Mg replacing Nb (Mg_Nb) in cubic Laves phase NbCr2 (1 of 8 replaced) was studied in DFT (r2SCAN), where its a-axis length equals 6.905 Å, its average of the 16 shortest interatomic distances from the doping site equals 2.879 Å and its volume change per atom equals -0.363 %.

As substituting for Ge in IrNiGe2Si2 (R-3m) (1 in 8) was studied in BLYP, where its electronic density of states near the Fermi level (within about 0.4 eV) equals 0.314 states/eV per atom.

Within DD-r2SCANH, S replacing Se (S_Se) in chalcopyrite silver aluminum diselenide (1 of 16 replaced) is found to have a calculated largest energy gap near the Fermi level of 2.809 eV and a calculated gap between the highest occupied and lowest unoccupied levels of 2.809 eV. When undoped AgAlSe2 (chalcopyrite, I-42d) is measured, the band gap is 2.55 eV.

Within hybrid DFT (HSE06), Rh3Sn (Pm-3m, no. 221) (remark: doubtful: it includes the strain energy of another functional's geometry) is found to have a formation energy of -0.4 eV/atom.

Within vdW-DF-C09, a neutral Cu vacancy (site 2 of 5) in NiCu7 (P2/m) (32-atom cell, Ni-rich) (remark: doubtful: it includes the strain energy of another functional's geometry) is found to have a formation enthalpy of 1.6 eV.

Within BLYP, TaIr8Al27 (R3m, no. 160) (well-separated dopants) is found to have an electronic density of states near the Fermi level (within about 0.4 eV) of 0.181 states/eV per atom.

Within MACE-MPA-0 (machine-learned potential), Zr replacing Sc (Zr_Sc) in Cs2ScCl5 (P4/mmm, no. 123) (1 of 4 replaced) is found to have a ΔE_sub of 1.6 eV.

Ni3Cu7 (C2/m, no. 12) was studied in r2SCAN+rVV10 (remark: doubtful: it includes the strain energy of another functional's geometry), where its formation energy equals 0.0 eV/atom.

Within MACE-MPA-0 (machine-learned potential), Au replacing P (Au_P) in Ag3PSe4 (Pmn21, no. 31) (1 of 4 replaced) is found to have a ΔE_sub of 1.5 eV.

Within MACE-MPA-0 (machine-learned potential), Y3ZnAl2 (P-3m1, no. 164) is found to have a min. optical phonon freq. at Γ (imag. as negative) of 60.78 cm^-1.

F replacing O (F_O) (site 5 of 8) in SrUSe2O8 (P-1, no. 2) (1 of 16 replaced) was studied in DFT (PBEsol), where its net μ_spin per cell equals 1 μ_B.

Fe replacing Cr (Fe_Cr) (site 2 of 4) in Ta3Cr8Ga (P3m1, no. 156) (1 of 24 replaced) was studied in MACE-MPA-0 (machine-learned potential), where its ΔE_sub equals -0.1 eV.

Within DD-PBE0, P replacing Te (P_Te) in FrRb3Te2 (P-4m2, no. 115) (1 of 8 replaced) (remark: doubtful: differences from other cells or methods may come from unequal k-meshes, smearings or other settings) is found to have a largest atomic spin magnetic moment of 0.325 μ_B.

Ag substituting for Sn in SnSb2Te4 (R-3m) (1 in 4) was studied in r2SCAN+rVV10, where its ΔE_sub equals 0.5 eV.

Fe replacing Ru (Fe_Ru) in YRu2Ga2C (P4/mmm, no. 123) (1 of 8 replaced) was studied in DFT (PBEsol), where its electronic density of states near the Fermi level (within about 0.4 eV) equals 0.477 states/eV per atom.

Within rVV10, Bi replacing Te (Bi_Te) in InGa3TeSe3 (P3m1, no. 156) (1 of 4 replaced) is found to have a ΔE_sub of 1.3 eV.

CoPd4Al5(110) surface (P4/mmm, no. 123) (t_film = 8.5 Å) was studied in MACE-MPA-0 (machine-learned potential), where its surface energy equals 1.3 J m-2.

Nb3Au (Pm-3n) was studied in GAM, where its electronic density of states near the Fermi level (within about 0.4 eV) equals 1.237 states/eV per atom.

O replacing N (O_N) in La2NiN2 (I4/mmm, no. 139) (1 of 10 replaced) was studied in hybrid DFT (HSE06) (remark: doubtful: the average over energy may be far from the value at the Fermi level itself, and can even change the other way), where its electronic density of states near the Fermi level (within about 0.4 eV) equals 0.118 states/eV per atom.

Within DFT (PBEsol), Ba replacing Sr (Ba_Sr) in strontium titanium oxide (SrTiO3) (R-3c, no. 167) (1 of 8 replaced) is found to have a calculated largest energy gap near the Fermi level of 1.908 eV and a calculated gap between the highest occupied and lowest unoccupied levels of 1.908 eV. Measurements on undoped SrTiO3 (perovskite) find a band gap of 3.2 eV (approximate value).

ordered Ga0.2Al0.8Sb(100) surface (I-4m2, no. 119) (t_film = 4.4 Å) was studied in DFT (r2SCAN), where its surface energy equals 0.5 J m-2.

Within DFT (r2SCAN), Sc3RhPt3 (R-3, no. 148) is found to have an a-axis length of 12.23 Å and a unit cell dimension c of 5.557 Å.

Within WC, SrLaY2Co (P4/mmm, no. 123) is found to have an electronic density of states near the Fermi level (within about 0.4 eV) of 1.212 states/eV per atom.

K2TlPO4 (I-42m, no. 121) was studied in DFT (PBEsol), where its highest Gamma-point phonon wavenumber of the calculated cell equals 954.4 cm^-1.

Within DFT (PBEsol), Zr5CN4 (Immm, no. 71) is found to have a formation energy of -1.8 eV/atom.

Within DFT (PBEsol), La3Zn8GaIn3 (P1, no. 1) (short dopant–dopant distance) is found to have an electronic density of states near the Fermi level (within about 0.4 eV) of 0.430 states/eV per atom.

Within DFT-LDA, a neutral S-site vacancy (V_S) (6-fold site) in ikunolite (Bi4S3) (28-atom supercell, Bi-rich conditions) (remark: doubtful: it includes the strain energy of another functional's geometry) is found to have a formation enthalpy of 1.6 eV.

CuAlTeS (P-4, no. 81) was studied in r2SCAN-L (remark: doubtful: it includes the strain energy of another functional's geometry), where its formation energy equals -0.6 eV/atom.

Within BEEF-vdW, Pt3Cu2Al10 (C2/m) (remark: doubtful: the k-mesh, or the interpolation on it, may be too coarse) is found to have an electronic density of states near the Fermi level (within about 0.4 eV) of 0.359 states/eV per atom.

CoCu(11-20) surface (R-3m, no. 166) (t_film = 7.4 Å) was studied in r2SCAN+rVV10, where its surface energy equals 2.5 J m-2.

Ti2Pd9Ge (P4/mmm, no. 123) was studied in DFT (PBEsol), where its electronic density of states near the Fermi level (within about 0.4 eV) equals 0.336 states/eV per atom.

Within DFT (PBEsol), vanadium replacing Nb in Nb6RhAu (Pm-3, no. 200) (1 of 24 replaced) is found to have a ΔE_sub of 0.2 eV.